## trigonal K1 O3 Rb1 Te1 (P321, #150)
HSE06 results
theoretical band gap: 4.73 eV

## monoclinic Au1 Bi1 Ca1 Se3 (P21/m, #11)
r2SCAN+rVV10 results
theoretical band gap: 0.00 eV